{"compound": "ZrF4 (β polymorph), (100) surface", "system": "reaction Zr* + 4 F* + pyridine(g) → Zr vacancy + ZrF4(py)(g) (py = pyridine) at a top Zr atom (originally bonded to 6 F), A = 1.54 nm² per surface cell", "method": "HSE06-D3(BJ)//r2SCAN+rVV10", "remark": "not checked against measurements", "overall reaction energy per atom removed [eV]": 2.03}
{"compound": "CaF2 in its bulk form", "space_group": "Fm-3m", "system": "etch reaction CaF2(s) + HCl(g) → CaFCl(g) + HF(g)", "method": "rev-vdW-DF2//r2SCAN+rVV10", "remark": "only r2SCAN+rVV10 has a lab check's verdict", "overall reaction energy per atom removed [eV]": 3.96}
{"compound": "LaF3(0001)", "system": "reaction La* + 3 F* + 3 Al(CH3)3(g) → La vacancy + La(CH3)3(g) + 3 AlF(CH3)2(g) at a top La atom (originally bonded to 9 F), A = 1.33 nm² per surface cell", "method": "rev-vdW-DF2//r2SCAN+rVV10", "remark": "r2SCAN+rVV10 missed its lab check on which materials etch", "overall reaction energy per atom removed [eV]": 7.46}
{"compound": "NiCl2(10-14) slab with one more NiCl2 unit", "system": "reaction Ni* + 2 Cl* + PMe3(g) → NiCl2(PMe3)(g) at the added Ni atom (originally bonded to 4 Cl), A = 1.44 nm² per surface cell", "method": "HSE06-D3(BJ)//r2SCAN+rVV10", "remark": "not checked against measurements; a structure isn't fully relaxed; another spin state is close in energy", "overall reaction energy per atom removed [eV]": 0.07}
{"compound": "HfF4(100) slab with one more HfF4 unit", "system": "reaction Hf* + 4 F* + 4 HCl(g) → HfCl4(g) + 4 HF(g) at the added Hf atom (originally bonded to 6 F), A = 1.52 nm² per surface cell", "method": "HSE06-D3(BJ)//r2SCAN+rVV10", "remark": "r2SCAN+rVV10 missed its lab check on which materials etch", "overall reaction energy per atom removed [eV]": 2.18}
{"compound": "LaCl3(10-10)", "system": "reaction La* + 3 Cl* + Hacac(g) → La vacancy + LaCl2(acac)(g) + HCl(g) at a top La atom (originally bonded to 8 Cl), A = 1.96 nm² per surface cell", "method": "RPBE//r2SCAN+rVV10", "remark": "r2SCAN+rVV10 missed its lab check on which materials etch", "overall reaction energy per atom removed [eV]": 1.75}
{"compound": "α-AlF3(11-20)", "system": "reaction Al* + 3 F* + 3 HCl(g) → Al vacancy + AlCl3(g) + 3 HF(g) at a top Al atom (originally bonded to 5 F), 1.39 nm² cell", "method": "rev-vdW-DF2//r2SCAN+rVV10", "remark": "r2SCAN+rVV10 missed its lab check on which materials etch", "overall reaction energy per atom removed [eV]": 4.24}
{"compound": "CoCl2(10-14)", "system": "reaction Co* + 2 Cl* + 2 Hhfac(g) → Co vacancy + Co(hfac)2(g) + 2 HCl(g) at a top Co atom (originally bonded to 5 Cl), A = 1.49 nm² per surface cell", "method": "RPBE//r2SCAN+rVV10", "remark": "r2SCAN+rVV10 missed its lab check on which materials etch; another spin state is close in energy", "overall reaction energy per atom removed [eV]": 0.58}
{"compound": "bare TiO2 anatase (101)", "system": "reaction Ti* + 4 Hacac(g) → Ti vacancy holding 4 H + Ti(acac)4(g) at a top Ti atom (originally bonded to 5 O), A = 1.55 nm² per surface cell", "method": "HSE06-D3(BJ)//r2SCAN+rVV10", "remark": "r2SCAN+rVV10 missed its lab check on which materials etch", "overall reaction energy per atom removed [eV]": -0.08}
{"compound": "adsorbate-free Sc2O3(111) (bixbyite)", "system": "reaction Sc* + 3 HCOOH(g) → Sc vacancy holding 3 H + Sc(HCOO)3(g) at a top Sc atom (originally bonded to 5 O), A = 1.67 nm² per surface cell", "method": "r2SCAN+rVV10", "remark": "this method missed its lab check on which materials etch; the last uptake includes an O atom's return to its site", "overall reaction energy per atom removed [eV]": -0.61}
{"compound": "InF3(01-12)", "system": "reaction In* + 3 F* + 2 HBr(g) → In vacancy + InFBr2(g) + 2 HF(g) at a top In atom (originally bonded to 6 F), A = 1.17 nm² per surface cell", "method": "ωB97M-V//r2SCAN+rVV10", "remark": "r2SCAN+rVV10 missed its lab check on which materials etch", "overall reaction energy per atom removed [eV]": 3.14}
{"compound": "fluorinated β-Ga2O3(010), with 11.6 F per nm²", "system": "reaction Ga* + 3 F* + 3 Hacac(g) → Ga vacancy + Ga(acac)3(g) + 3 HF(g) at a top Ga atom (originally bonded to 3 F and 2 O), 1.37 nm² cell", "method": "rev-vdW-DF2//r2SCAN+rVV10", "remark": "r2SCAN+rVV10 missed its lab check on which materials etch; the surface is metastable, as it has a lower form", "overall reaction energy per atom removed [eV]": 3.08}
{"compound": "LiF(100)", "system": "reaction Li* + F* + SiBr4(g) → Li vacancy + LiBr(g) + SiFBr3(g) at a top Li atom (originally bonded to 5 F), A = 1.18 nm² per surface cell", "method": "RPBE//r2SCAN+rVV10", "remark": "r2SCAN+rVV10 missed its lab check on which materials etch", "overall reaction energy per atom removed [eV]": 2.37}
{"compound": "fluorinated m-ZrO2(-111) with 18.0 F/nm²", "system": "reaction Zr* + 4 F* + 4 CH3OH(g) → Zr vacancy + Zr(OCH3)4(g) + 4 HF(g) at a top Zr atom (originally bonded to already come out onto the surface, 6.4 Å from its site, and has 6 F), on a reconstructed surface, cell area 1.33 nm²", "method": "HSE06-D3(BJ)//r2SCAN+rVV10", "remark": "r2SCAN+rVV10 missed its lab check on which materials etch; the surface has many rebuilt forms, and lower ones may exist; the surface is metastable, as it has a lower form", "overall reaction energy per atom removed [eV]": 4.19}
{"compound": "GaF3(01-12) surface at a six-coordinate site", "system": "reaction Ga* + 3 F* + SiCl4(g) → Ga vacancy + GaF2Cl(g) + SiFCl3(g) at a top Ga atom (originally bonded to 6 F), A = 2.01 nm² per surface cell", "method": "RPBE//r2SCAN+rVV10", "remark": "r2SCAN+rVV10 missed its lab check on which materials etch", "overall reaction energy per atom removed [eV]": 1.20}
{"compound": "YF3(010)", "system": "reaction Y* + 3 F* + HCl(g) → Y vacancy + YF2Cl(g) + HF(g) at a top Y atom (originally bonded to 8 F), A = 1.66 nm² per surface cell", "method": "HSE06-D3(BJ)//r2SCAN+rVV10", "remark": "r2SCAN+rVV10 missed its lab check on which materials etch", "overall reaction energy per atom removed [eV]": 5.91}
{"compound": "adsorbate-free In2O3(111) (bixbyite)", "system": "reaction In* + 3 H(Me2amd)(g) → In vacancy holding 3 H + In(Me2amd)3(g) (Me2amd = N,N'-dimethylacetamidinate) at a top In atom (originally bonded to 5 O), A = 1.78 nm² per surface cell", "method": "rev-vdW-DF2//r2SCAN+rVV10", "remark": "r2SCAN+rVV10 missed its lab check on which materials etch", "overall reaction energy per atom removed [eV]": 0.02}
{"compound": "fluorinated α-phase Al2O3(0001) with 10.2 F per square nanometre", "system": "reaction Al* + 3 F* + 3 SiH4(g) → Al vacancy + AlH3(g) + 3 SiH3F(g) at a top Al atom (originally bonded to 3 F and 3 O), on a reconstructed surface, cell area 1.37 nm²", "method": "ωB97M-V//r2SCAN+rVV10", "remark": "r2SCAN+rVV10 missed its lab check on which materials etch; the starting site has a lower form; the surface has many rebuilt forms, and lower ones may exist", "overall reaction energy per atom removed [eV]": 6.32}
{"compound": "chlorinated monoclinic HfO2(-111), with 9.2 Cl per nm²", "system": "reaction Hf* + 4 Cl* + 2 NMe3(g) → Hf vacancy + HfCl4(NMe3)2(g) at a top Hf atom (originally bonded to 4 O and 3 Cl), 1.31 nm² cell", "method": "HSE06-D3(BJ)//r2SCAN+rVV10", "remark": "not checked against measurements; includes the strain of a crowded layer; may include a rearrangement of the surface", "overall reaction energy per atom removed [eV]": 0.09}
{"compound": "ZnO in its bulk form", "space_group": "P63mc", "system": "etch reaction ZnO(s) + 2 HCl(g) + THF(g) → ZnCl2(THF)(g) + H2O(g)", "method": "ωB97M-V//r2SCAN+rVV10", "remark": "only r2SCAN+rVV10 has a lab check's verdict", "overall reaction energy per atom removed [eV]": -0.80}
{"compound": "HfF4 in its bulk form", "space_group": "C2/c", "system": "etch reaction HfF4(s) + HNMe2(g) → HfF3(NMe2)(g) + HF(g)", "method": "rev-vdW-DF2//r2SCAN+rVV10", "remark": "only r2SCAN+rVV10 has a lab check's verdict", "overall reaction energy per atom removed [eV]": 3.03}
{"compound": "Co(0001) (one adatom)", "system": "reaction Co* + 2 Hacac(g) → Co(acac)2(g) + H2(g) at the added Co atom (originally bonded to 3 Co), A = 1.31 nm² per surface cell", "method": "RPBE//r2SCAN+rVV10", "remark": "not checked against measurements; another spin state is close in energy", "overall reaction energy per atom removed [eV]": 0.00}
{"compound": "amorphous-phase AlOF", "system": "reaction Al* + 3 F* + Hacac(g) → Al vacancy + AlF2(acac)(g) + HF(g) at a top Al atom (originally bonded to 4 F and 2 O), on a reconstructed surface, cell area 1.39 nm²", "method": "rev-vdW-DF2//r2SCAN+rVV10", "remark": "r2SCAN+rVV10 missed its lab check on which materials etch; one site of one small amorphous model", "overall reaction energy per atom removed [eV]": 3.63}
{"compound": "bulk CuCl2", "space_group": "C2/m", "system": "etch reaction CuCl2(s) + PMe3(g) → CuCl2(PMe3)(g)", "method": "r2SCAN+rVV10", "overall reaction energy per atom removed [eV]": 0.05}
{"compound": "ScF3(100) at its fivefold site", "system": "reaction Sc* + 3 F* + 2 Al(CH3)3(g) → Sc vacancy + ScF(CH3)2(g) + 2 AlF(CH3)2(g) at a top Sc atom (originally bonded to 5 F), A = 1.62 nm² per surface cell", "method": "rev-vdW-DF2//r2SCAN+rVV10", "remark": "r2SCAN+rVV10 missed its lab check on which materials etch; the vacancy's form may be peculiar to r2SCAN+rVV10", "overall reaction energy per atom removed [eV]": 6.12}
{"compound": "SnF4 in its bulk form", "space_group": "I4/mmm", "system": "etch reaction SnF4(s) + 2 Hhfac(g) → SnF2(hfac)2(g) + 2 HF(g)", "method": "ωB97M-V//r2SCAN+rVV10", "remark": "only r2SCAN+rVV10 has a lab check's verdict", "overall reaction energy per atom removed [eV]": 1.17}
{"compound": "ZnF2(110)", "system": "reaction Zn* + 2 F* + HCl(g) → Zn vacancy + ZnFCl(g) + HF(g) at a top Zn atom (originally bonded to 5 F), A = 1.65 nm² per surface cell", "method": "r2SCAN+rVV10", "remark": "this method missed its lab check on which materials etch", "overall reaction energy per atom removed [eV]": 3.36}